PBEsol on HSE06 geometries predicts that the calcium–vacancy complex (Ca_Y–Va_O) in cubic Y2O3 (charge 0, spin 1/2, on the Y site with 6 O at a mean 2.28 Å, about C1 symmetry, nucleus: Y with 5 O at 2.17 to 2.31 Å, 3.71 Å from the atom with the most spin) (remark: the isotropic part lacks core polarization) has an A_iso(⁸⁹Y) of -28.9 MHz and an A_dip(⁸⁹Y) (A∥ = A_iso + 2A_dip) of -4.06 MHz.